ordered Zr0.25Hf0.75O2 [No. 115] (at the lattice parameters of ZrTi3O8) was studied in DFT (PBEsol), where its mean electron mass equals 0.54 m_e. Within SCAN, PbRbI2Br [No. 123] (at 1 gigapascals) is found to have a mean electron mass of 0.15 m_e. Within DFT (PBE), wurtzite BeSe (remark: doubtful) is found to have a mean electron mass of 0.43 m_e. Within GLLB-SC, CdPbS2 [No. 156] is found to have a mean electron mass of 0.47 m_e.